Computed values

4H-SiC (P63mc), Ca migration by the interstitial mechanism, path: the lowest for long-range travel within one plane, charge +2 | GGA-PBEsol (remark: a rival form or path lies close; not checked against measurements) | minimum eigenvalue of ΔP_ij = P_ij(saddle) − ⟨P_ij(ground state)⟩, averaged over orientations, P being the elastic dipole tensor (positive for expansion): -1.5 eV | second-largest eigenvalue of the migration dipole tensor P_sad − ⟨P_gs⟩, ground state averaged over its orientations, positive sign for dilation: 0.6 eV | highest principal value of the activation elastic dipole tensor (saddle point minus orientation-averaged ground state, positive for expansion): 20.8 eV
monoclinic HfO2 (P2_1/c, No. 14), interstitial H (H_i) diffusion, path: the lowest for long-range travel within one plane, charge +1 | r²SCAN (remark: a rival form or path lies close; not checked against measurements) | minimum eigenvalue of ΔP_ij = P_ij(saddle) − ⟨P_ij(ground state)⟩, averaged over orientations, P being the elastic dipole tensor (positive for expansion): -4.0 eV | second-largest eigenvalue of the migration dipole tensor P_sad − ⟨P_gs⟩, ground state averaged over its orientations, positive sign for dilation: 1.7 eV | highest principal value of the activation elastic dipole tensor (saddle point minus orientation-averaged ground state, positive for expansion): 6.6 eV
alpha-Al2O3 (R-3c, No. 167), Al-vacancy-assisted migration of Al-site Be, path: the lowest for long-range travel within one plane, charge -4 | GGA-PBEsol (remark: the pair may not be bound; a rival form or path lies close; not checked against measurements) | minimum eigenvalue of ΔP_ij = P_ij(saddle) − ⟨P_ij(ground state)⟩, averaged over orientations, P being the elastic dipole tensor (positive for expansion): -2.0 eV | second-largest eigenvalue of the migration dipole tensor P_sad − ⟨P_gs⟩, ground state averaged over its orientations, positive sign for dilation: 7.9 eV | highest principal value of the activation elastic dipole tensor (saddle point minus orientation-averaged ground state, positive for expansion): 19.0 eV